First-principles data

compound	space group	theory	lowest zone-centre optic mode frequency (negative when imaginary) [cm⁻¹]
rhombohedral ZnSbP	R3m	PBEsol	73.93